{"formula": "ordered Sn0.5Ge0.5As2Te4", "sg": "C2/m", "xc": "BEEF-vdW", "energy of mixing from GeAs2Te4 and SnAs2Te4 in the R-3m structure [meV/atom]": 2.903}